DFT results

When tricarbonyl(trimethylenemethane)ruthenium adsorbed on a full inhibitor layer of HCOOH (bound by HCOOH + OH* → CHO2* + H2O; 1.4 per nm²) on methylated amorphous SiO₂ with 2.8 × 10¹⁴ Si-CH₃/cm² and 1.4 × 10¹⁴ OH/cm² (SiOCH model) (A = 1.45 nm² per cell) is calculated with transition-state theory on ωB97M-V//r2SCAN+rVV10 (remark: not checked against measurements; one patch of a glass that a learned potential made; the slab may have a lower form; with estimated vibrations), the log10[k_des,mol (s⁻¹)] at 150 °C is 12.2.